Calculated properties

According to r2SCAN, W substituting for Si at the (114)[1-10] symmetric tilt grain boundary in C11b MoSi2 (substituting for Si 1.6 Å from the boundary plane, one solute atom per 0.81 nm²) (remark: not checked against measurements) has an E_seg relative to a substitutional site in bulk MoSi2 (negative if bound) of -1.31 eV.
According to PBEsol, W replacing Si at the coincidence heterointerface of the tetragonal polymorph of MoSi2, (110) face, and the Ti-terminated (111) face of TiN (one solute atom per 0.71 nm², matched at 4:9 surface cells, rotated by 0.1°, TiN strained by 0.9% and 0.6%) (remark: not checked against measurements; an idealized interface, with no sites tried inside the TiN) has an energy change on moving the solute from a substitutional site in bulk MoSi2 to the most stable segregation site of -1.97 eV.